DFT results

Crystal, System, Method, Remark, Total spin magnetic moment of the cell [μB], Maximum site-projected spin moment [μB]
GaAlSe3, "neutral Al vacancy in a sheet, 60-atom cell", DFT-PBEsol, doubtful: the cell isn't fully relaxed, 1.5, 0.305